First-principles data

crystal	symmetry	case	method	remark	result
bare (110) face of molybdenum	-	reaction Ru(EtCp)2 → C14H17Ru* + H* (by C-H scission; Ru(EtCp)2 = bis(ethylcyclopentadienyl)ruthenium) at a full inhibitor layer of butanal (bound by butanal → C4H7O* + ½ H2; 5.9 per nm²), less one molecule per cell,, 1.54 nm² cell, gas at 10 Pa	transition-state theory on optB88-vdW//r²SCAN+rVV10	not checked against measurements; with estimated vibrations	Arrhenius activation energy for reaction from the adsorbed state (250 °C) 1.73 eV; log k (base 10, k in s⁻¹) for the surface reaction from the adsorbed state at 250 °C -3.8; log10(k_rev/s⁻¹) at 250 °C 6.2; log10 of the reactive sticking coefficient at 250 °C -14.4
CH3C(CH)NCHCHNC(CH)CH3* fragmentation step giving CH3C(CH)NCHCHN* + CH3CCH* on a NiAl(110) slab with an Al/Ni mixed termination	-	-	rev-vdW-DF2	-	nitrogen-carbon distance in the activated complex (bond being broken) 1.96 Å; modulus of the imaginary harmonic frequency of the transition structure on a rigid slab 369 cm^-1; net Bader charge of the adsorbate at the transition state -2.94 e; zero-point vibrational energy correction to the forward reaction barrier -0.12 eV
AlN(0001), with NH2 on three in four of the top Al atoms and NH3 on the rest	-	reaction N-H* + HfCp2Cl2 → N-Hf(C5H5)Cl2* + CpH (with that N pulled off the surface, so that the unit has no bond to the surface; HfCp2Cl2 = dichlorobis(cyclopentadienyl)hafnium), 1.00 nm² cell, gas at 10 Pa	transition-state theory on HSE06-D3(BJ)//r²SCAN+rVV10	r2SCAN+rVV10 missed its lab check on sticking probabilities; a higher saddle may lie on the way; a lower path may exist; the polar slab has an unscreened field; with estimated vibrations	log k (base 10, k in s⁻¹) for the surface reaction from the adsorbed state at 250 °C -16.7
fluorinated (-111) facet of m-HfO2 carrying 18.3 F per nm²	-	one impact of a neutral 25 eV F atom, incident along the normal, on a line that passes 1.14 Å from F 1.0 Å above the top and 1.30 Å from Hf 0.5 Å below the top, slab at 0 K	RPBE on r²SCAN geometries	not checked against measurements; one trajectory, not a mean	lasting energy change (of the relaxed slab holding the F and whatever left it, at rest, over the untouched slab and the free projectile) -0.62 eV
polar orthorhombic (Pca21) Hf0.5Zr0.5O2 with La on 6.25% of the cation sites, Ga on 6.25% of the cation sites and compensating vacancies on 3.12% of the O sites	-	stress-free, one quasi-random Hf14Zr14La2Ga2O62 cell, single domain, axis 1 the long one and 3 along the polarization as counted from fluorite	r2SCAN meta-GGA	not checked against measurements	piezoelectric charge coefficient (d33) -1.9 pm/V; piezoelectric charge coefficient (d31) -2.8 pm/V; piezoelectric charge coefficient (d32) -2.7 pm/V; piezoelectric charge coefficient (d15) -3.4 pm/V; piezoelectric charge coefficient (d24) 5.4 pm/V; effective thin-film piezoelectric constant d33,f, clamped in plane, along c -3.59 pm/V
bare (110) face of tungsten	-	reaction HfCp(NMe2)3 → C11H22HfN3* + H* (by C-H scission; HfCp(NMe2)3 = (cyclopentadienyl)tris(dimethylamido)hafnium) at a full inhibitor layer of N,N-dimethylaniline (bound by PhNMe2 → C8H10N* + ½ H2; 2.0 per nm²), 1.48 nm² cell, gas at 10 Pa	transition-state theory on optB88-vdW//r²SCAN+rVV10	not checked against measurements; a product has no bond to the surface, and might desorb; with estimated vibrations	log10(k_rev/s⁻¹) at 250 °C 5.5
polar Pca2₁ Hf0.5Zr0.5O2 containing Sc on 6.25% of cation sites together with compensating O-site vacancies on 1.56% of O sites	-	clamped to the polar phase's (001) plane at -2% biaxial strain, in its own lowest orientation, one quasi-random Hf15Zr15Sc2O63 cell	r²SCAN+rVV10	not checked against measurements	shortest axis of the pseudocubic unit cell 4.939 Å; intermediate axis length of the pseudocubic unit cell 5.136 Å; largest pseudocubic lattice parameter 5.265 Å
Si0.5Ge0.5(100)-(2×1), with one Cl on each dimer atom	-	etch step (*Ge)(*GeCl)(*Si)SiCl + Cl2(g) → (*Ge)(*Si)SiCl2 + *GeCl2 (Cl2 breaking the Si-Ge dimer bond), 1.22 nm² cell	transition-state theory on rev-vdW-DF2//r²SCAN+rVV10	r2SCAN+rVV10 missed its lab check on barriers; a lower path may exist; one random arrangement of the alloy	log10 of the rate per empty site in s⁻¹ for gas-phase reactant at 1 Torr crossing the barrier at 25 °C -11.1; log10 of the rate per empty site in s⁻¹ for gas-phase reactant at 1 Torr crossing the barrier at 250 °C -5.5; log10 of the rate per empty site in s⁻¹ for gas-phase reactant at 1 Torr crossing the barrier at 600 °C -2.3; log10 of the rate constant (s⁻¹) from the adsorbed state at 25 °C -4.1; log10 of the rate constant (s⁻¹) from the adsorbed state at 250 °C 2.5
Cu	Fm-3m, no. 225	step running along the [1-12] direction on the (110) facet, unreconstructed, one layer high, from the vicinal (7 5 -1) surface with terraces 6.2 Å wide	LDA on rescaled PBEsol geometries	rough, as it depends on the slab's thickness; such dipoles came out smaller than the few measured ones	step dipole moment per repeat unit (positive when it reduces the work function) 0.024 D
surface-hydroxylated (0001) α-Al2O3 (areal density of bridging OH = 15.3 nm⁻²)	-	surface O atom (bonded to H and 2 Al, and to Hf of the adsorbate; donating 2 H bonds to O; level with the adsorbate-free surface's top heavy atom; one of 3 alike) beside intact adsorbed HfI4, coverage 0.73 per nm²	HSE06 ΔSCF on r²SCAN+rVV10 geometries	its lab check passed, but had no case like this	O 1s binding energy (referenced to the vacuum level of the adsorbate-free surface, calibrated to one measured line) 536.09 eV; O 1s core-level shift with respect to the substrate line 1.94 eV
one In atom on free-standing pristine monolayer 1H-MoSe2	-	where it lands	r²SCAN+rVV10	the spin state depends on the k-mesh	Hirshfeld moment on In 0.02 μB; total spin moment of the cell 1 μB
perovskite SrTiO3 with 4 Ca for Sr in 8 formula units	-	one quasi-random cell, (001) film at -3% biaxial strain, space group P42mc, pseudocubic axes a ≤ b, single domain at 0 K and fixed strain	DFT-LDA	the same calculation in r2SCAN+rVV10 missed its lab check; the perovskite cell's tilts and polarity may come from its cation order; for one orientation of the dopants; the cell is polar, so this may be a frozen ferroelectric's response; omits the quantum motion that keeps real SrTiO3 non-polar	Tr(ε_static)/3 42.5; out-of-plane static κ 32.6; static dielectric constant along a 47.4; static ε_r along b 47.4; static dielectric tensor component ε_cc 32.6
the gas-phase dissociation WCl → W + Cl	-	-	PBE0-D3(BJ)//ωB97X-D3(BJ)	not checked against measurements; a ground state's spin is unsure	BDE(0 K) 4.18 eV
Cu2O	Pn-3m, no. 224	B_O defect	r²SCAN with HSE06 band edges	spin-orbit coupling matters here, and is left out; the carriers probably lie mostly on the host's atoms	(+/0) donor level above the valence band 1.00 eV; (+/0) donor level below the conduction band 1.03 eV; (0/-) acceptor level above the valence band 1.39 eV; (0/-) acceptor level below the conduction band 0.65 eV
In-Ga-O in the amorphous phase (In:Ga at. ratio 2:1)	-	O atom (of those within 4 Å) whose 1s level changes most at an O vacancy (charge +2)	HSE06 ΔSCF on r²SCAN geometries	not checked against measurements; a learned potential made the glass; without the cell's charged background, about 0.2 eV higher per unit of positive charge; some sites aren't minima in HSE06; some sites include a lasting rearrangement of the glass	average O 1s binding energy shift of 7 sites with respect to the O average in the defect-free film 0.62 eV; O 1s chemical shift with respect to the average O 1s binding energy in the defect-free film, lowest of 7 sites 0.11 eV; O 1s core-level binding energy shift relative to the O average in the defect-free film (maximum over 7 sites) 1.31 eV
splitting of adsorbed cyclo[CH(SiCl2)CHCHCHCH] into adsorbed Cp and adsorbed SiCl2 on the Co/Si-terminated (110) facet of CoSi2	-	-	rev-vdW-DF2	the saddle has no imaginary mode on a rigid slab	silicon-carbon distance in the activated complex (bond being broken) 2.51 Å; net Bader charge of the adsorbate at the transition state -2.30 e; zero-point vibrational energy correction to the forward reaction barrier -0.03 eV
gaseous SO2H2	-	name: dihydridodioxosulfur	binary-encounter-Bethe (BEB) theory on Hartree-Fock orbitals with an ωB97M-V threshold	not checked against measurements	maximum total electron ionization cross section σ_max 5.83 Å²; E(σ_max) for electron-impact ionization 94 eV
reaction C2H4* → 2 CH2* on Si/Ti-terminated C54-TiSi2(131) (axes a < b < c)	-	-	optB88-vdW//rev-vdW-DF2	not checked against measurements	energy of reaction with all species adsorbed separately -0.22 eV
amorphous InGaZnO4 of low density (4.75 g/cm³)	-	O atom (of a hydroxyl; neighbours Ga at 1.92 Å (which has 4 O), In at 2.21 Å (5 O); H at 0.992 Å; 0.99 Å from the defect) at interstitial H (charge -1; as a hydroxyl; nearest metals Ga at 2.5 Å, Zn at 2.7 Å, In at 2.8 Å, In at 3.1 Å and In at 3.1 Å)	LAK on r²SCAN geometries	such values missed their lab check; a learned potential made the glass; metals trap two of the electrons, and in HSE06 such forms are almost never as stable as charge +1; includes a lasting rearrangement of the glass	¹⁷O quadrupolar coupling constant C_Q 6.28 MHz; asymmetry parameter η of the electric field gradient tensor 0.72
rutile TiO2 with 4 Zr for Ti in 8 formula units	-	one quasi-random cell, stress-free, space group P1, the ideal rutile cell's axes a ≤ b	DFT (PBEsol)	not checked against measurements; the cell is polar, so this may be a frozen ferroelectric's response; undoped rutile TiO2 comes out much too soft; includes local shifts around the defects	polarization P from ionic displacements and formal charges 9.7 μC/cm²
phosphosilicate glass with one P to eight Si (modelled as Si32P4O74)	-	one Ar atom, at one cell's bottleneck, in a ring of 9 Si and 9 O atoms, centred 1.56 Å from the nearest atom of the undisturbed glass, closest contact Ar to O 2.63 Å	transition-state theory on r²SCAN+rVV10	not checked against measurements; the glass is a bond-switching model; uncertain by an order of magnitude or more; a real film may be far more permeable	decadic logarithm of the gas permeability coefficient in mol·m⁻¹·s⁻¹·Pa⁻¹ for that cell at infinite dilution and 25 °C -39.4; decadic logarithm of the gas permeability coefficient in mol·m⁻¹·s⁻¹·Pa⁻¹ for that cell at infinite dilution and 200 °C -30.0; decadic logarithm of the gas permeability coefficient in mol·m⁻¹·s⁻¹·Pa⁻¹ for that cell at infinite dilution and 400 °C -25.3; decadic logarithm of the gas permeability coefficient in mol·m⁻¹·s⁻¹·Pa⁻¹ for that cell at infinite dilution and 900 °C -20.5
aqueous cleavage of the Si-N bond of Si(NH2)3-N(SiH3)2 (a cluster model of silicon nitride) by NH2OH (by its O)	-	3 further explicit waters, etchant at 1 mol/L, associative path	r²SCAN-D4/SMD//B3LYP-D4	this method missed its lab check; ωB97M-V's Si-N barriers are far below those from measured etch rates	effective activation Gibbs energy at 25 °C (maximum rise above the lowest preceding minimum, reactants included) 60.5 kJ/mol; common logarithm of the transition-state theory (TST) rate per bond per second in 1 molar etchant at 25 °C 2.2
removal of one bromine atom from an isolated CHF2Br molecule to leave CHF2	-	-	r²SCAN-D4//ωB97X-D3(BJ)	not checked against measurements	BDE(0 K) 2.89 eV
amorphous InGaZnO_x (In/Ga/Zn molar ratio 5/1/6)	-	O atom (bonded to 1 In and 3 Zn at 1.91 to 2.29 Å), defect-free, quenched sample 2	r²SCAN with semicore states	such values missed their lab check; a learned potential made the glass	¹⁷O quadrupolar coupling constant C_Q 3.52 MHz